mercuric bromide (space group P42/nmc, tetragonal), -1% (001) biaxial strain
functional: r2SCAN+D3(BJ)
strain perpendicular to the (001) plane: 1.723 %

chalcopyrite copper gallium diselenide, +1.5% (001) biaxial strain
functional: LDA
strain perpendicular to the (001) plane: -1.863 %

bismuth ferrite (space group P4mm, tetragonal), +3% (001) biaxial strain
functional: rev-vdW-DF2
strain perpendicular to the (001) plane: -4.413 %

Ta3W2Pt5 (space group P4/mmm, tetragonal), -1.5% (001) biaxial strain
functional: PBEsol
strain perpendicular to the (001) plane: 1.365 %

AlCu (space group P4/mmm), +0.75% biaxial strain in the (001) plane
functional: PBEsol
strain perpendicular to the (001) plane: -0.889 %

LaNbSe4 (space group I41/a, tetragonal), -1% (001) biaxial strain
functional: PBE
strain perpendicular to the (001) plane: 1.245 %

Ba3ZrTi2O9 (space group P4mm, tetragonal), +0.75% (001) biaxial strain
functional: PBEsol
strain perpendicular to the (001) plane: -0.803 %

TiPd2Zn (space group P4/mmm, tetragonal), +3% (001) biaxial strain
functional: PBEsol
strain perpendicular to the (001) plane: -2.224 %

Fe3Co2Ni (space group P4/mmm, tetragonal), +3% (001) biaxial strain
functional: PBE
strain perpendicular to the (001) plane: -4.431 %

Hf2Zr3O10 (space group I4/mmm, tetragonal), -1.5% (001) biaxial strain
functional: PBE
strain perpendicular to the (001) plane: 0.560 %

PZT 50/50 (space group I4mm, tetragonal), +1.5% (001) biaxial strain
functional: PBEsol
strain perpendicular to the (001) plane: -1.705 %

Sr2TiRuO6 (space group P4/mbm, tetragonal), +2% (001) biaxial strain
functional: PBE
strain perpendicular to the (001) plane: -1.281 %

Ag3Cu3Sn2 (space group Pmm2), +1.5% biaxial strain in the (001) plane
functional: PBEsol
strain perpendicular to the (001) plane: -2.043 %

TaWC2 (space group P4/mmm, tetragonal), +2.4% (001) biaxial strain
functional: PBEsol
strain perpendicular to the (001) plane: -0.752 %

Al2AsPO8 (space group I-4, tetragonal), -1.2% (001) biaxial strain
functional: PBEsol
strain perpendicular to the (001) plane: 0.679 %

GeSc2Se2Te2 (space group I-4m2, tetragonal), +1.5% (001) biaxial strain
functional: PBEsol
strain perpendicular to the (001) plane: -0.277 %

Ti2CN (space group P4/mmm), +3% biaxial strain in the (001) plane
functional: PBEsol
strain perpendicular to the (001) plane: -1.185 %

ZrNbCN (space group P4/mmm, tetragonal), +1.2% (001) biaxial strain
functional: PBEsol
strain perpendicular to the (001) plane: -0.382 %

YCuOS (space group Pmm2, orthorhombic), +1.6% (001) biaxial strain
functional: PBEsol
remark: doubtful
strain perpendicular to the (001) plane: -1.725 %

In2GaAlP4 (space group P-4m2, tetragonal), +0.5% (001) biaxial strain
functional: r2SCAN
strain perpendicular to the (001) plane: -0.492 %

BaHg2Si2Se7 (space group Pc, monoclinic), +3% (001) biaxial strain
functional: PBEsol
strain perpendicular to the (001) plane: -2.557 %

PbSi4Ge5 (space group I-4m2), +1% biaxial strain in the (001) plane
functional: r2SCAN
strain perpendicular to the (001) plane: -0.749 %

Sr2MnO4 (space group I4/mmm), +0.8% biaxial strain in the (001) plane
functional: PBE
strain perpendicular to the (001) plane: -0.537 %

Mn2GaAl2Ge (space group P4mm, tetragonal), -0.8% (001) biaxial strain
functional: PBE
strain perpendicular to the (001) plane: 0.419 %

MnCo7 (space group P4/mmm, tetragonal), -2.4% (001) biaxial strain
functional: PBEsol
strain perpendicular to the (001) plane: 2.396 %

HfZrO4 (space group P-4m2), +3% biaxial strain in the (001) plane
functional: PBE
strain perpendicular to the (001) plane: -1.026 %

CsBrF (space group I4/mmm), +1.5% biaxial strain in the (001) plane
functional: PBEsol
strain perpendicular to the (001) plane: -0.673 %

SnSiO4 (space group P-421m, tetragonal), +1.5% (001) biaxial strain
functional: PBE
strain perpendicular to the (001) plane: -0.793 %

HgMnTe2 (space group P-4m2, tetragonal), +0.75% (001) biaxial strain
functional: PBE
strain perpendicular to the (001) plane: -1.025 %

SrPbTi2O6 (space group P4/mmm, tetragonal), -2% (001) biaxial strain
functional: r2SCAN
strain perpendicular to the (001) plane: 1.514 %

Sr2ZrTiO6 (space group I4/m, tetragonal), +1.5% (001) biaxial strain
functional: PBE
strain perpendicular to the (001) plane: -0.890 %

Ga4SbAs2P (space group P-42m, tetragonal), +2% (001) biaxial strain
functional: PBE
strain perpendicular to the (001) plane: -1.700 %